Formula & Symmetry & Functional & E_f [eV per atom] \\
\hline
hexagonal Ti4N2PSe & P-6m2 & vdW-DF3-opt2 & -1.58 \\